DFT results

We ran HISS on Ba₂Ag₃Ga (Pmm2) and found that its calculated Eg is 0.0 eV.
We ran Tersoff (force field) on Si3C (Imm2) (remark: without LO-TO splitting) and found that its highest optical phonon frequency at Γ is 1251 cm^-1.
When BaMnGe (P4/nmm) (P = 2 GPa) is calculated with PBEsol, the relative volume variation is -7.267 %.
When HgMg3Te4 (Amm2) is calculated with HSE06, the average volume per atom is 34 Å³ per atom.
When AlCuN (P4/nmm) (P = 12 GPa) is calculated with LAK, the DOS within ~0.2 eV of EF is 0.086 states/eV per atom.
We ran r2SCAN on alpha-AuTi₃ and found that its DOS within ~0.2 eV of EF is 1.469 states/eV per atom and its average Fermi velocity is 1.941 10⁵ m/s.
We ran PBEsol on RbAcSe₂ (P6₃/mmc) and found that its minimum optical phonon frequency ω_min at the Γ point (imaginary modes negative) is 25.89 cm^-1, its orientationally averaged electronic relative permittivity εr,∞ is 5.030, its n∞ (orientational average) is 2.243 and its birefringence (ne − no) is -0.252.
We ran HISS on Pb₂SnSSe₂ (P-3m1) and found that its calculated Eg is 0.5 eV.
When D022 NbAl₃ is calculated with SCAN+rVV10, the DOS within ~0.2 eV of EF is 0.143 states/eV per atom.
When CoPt₄Zn (P4/mmm) is calculated with r2SCAN, the length of lattice vector a is 2.751 Å, the unit-cell parameter c is 11.30 Å, the density ρ is 17.56 g/cm3, the ⟨dNN⟩ is 2.640 Å and the average distance from Zn to its 12 nearest neighbors is 2.687 Å.
When Zr2RuZn2 (I4/mmm) is calculated with PBEsol, the DOS within ~0.2 eV of EF is 0.750 states/eV per atom, the shear modulus (VRH average) is 34.69 GPa, the aggregate Young's modulus Y (VRH) is 95.39 GPa, the elastic constant C11 is 212.6 GPa, the elastic constant C12 is 91.56 GPa and the elastic constant C13 is 88.91 GPa.
We ran vdW-DF-cx on Ba2Zn3 (P-3m1) and found that its DOS within ~0.2 eV of EF is 0.789 states/eV per atom.
When Pd is calculated with r2SCAN, the DOS within ~0.2 eV of EF is 2.146 states/eV per atom, the average Fermi velocity is 2.937 10⁵ m/s, the orientationally averaged unscreened plasma frequency is 7.304 eV and the ⟨ρλ⟩ (orientational average) is 4.455 10⁻¹⁶ Ω m². As measured, it has a plasma energy of 5.5 eV.
When Y₂RuSi (Amm2) is calculated with rev-vdW-DF2, the average volume per atom is 22 Å³ per atom.
We ran r2SCAN on InB₃P₂As₂ (Cm) and found that its average volume per atom is 16 Å³ per atom.
When CdI2-type SiS2 (P-3m1) (+0.5% uniaxial strain along [11-20]) is calculated with HSE06+D3, the calculated lowest direct bandgap is 2.904 eV, the energy relative to the unstrained structure is 0.284 meV atom⁻¹ and the uniaxial stress (tension positive) is 1.004 GPa.
We ran r2SCAN on TaMoCo2 (Cmmm) and found that its DOS within ~0.2 eV of EF is 0.879 states/eV per atom, its average Fermi velocity is 4.233 10⁵ m/s, its orientationally averaged unscreened plasma frequency is 6.366 eV and its ⟨ρλ⟩ (orientational average) is 6.261 10⁻¹⁶ Ω m².
We ran SevenNet-0 (machine-learned potential) on SrCaI₂Br₂ (P-1) and found that its minimum optical phonon frequency ω_min at the Γ point (imaginary modes negative) is 36.05 cm^-1.
When TaZr₂MoP₄ (Pmm2) is calculated with PBEsol, the bulk resistivity at room temperature is 101 micro-ohm cm.
When In4GaSb5 (Imm2) (+1.2% biaxial strain in the (001) plane) is calculated with r2SCAN, the minimum optical phonon frequency ω_min at the Γ point (imaginary modes negative) is 38.75 cm^-1.
When CuAlSe₂ (P4₂/m) (+0.75% (001) biaxial strain) is calculated with HSE06 (remark: without LO-TO splitting), the highest optical phonon frequency at Γ is 440 cm^-1.
We ran HSEsol on BaCaZn2Si2 (P-3m1) and found that its bulk modulus B is 54 GPa.
We ran rVV10 on Na2RuI6 (R-3) and found that its ΔEf is -0.9 eV/atom.
When Tl₂MgF₄ (I4/mmm) is calculated with PBEsol, the elastic constant C44 is -0.79 GPa.